First-principles data

## La2CoTiO6 (space group P4/mmm)
PBEsol results
cell volume per atom: 11.4 Å³ per atom

## MgCd3S2Se2 (space group P3m1)
revPBE results
cell volume per atom: 27.8 Å³ per atom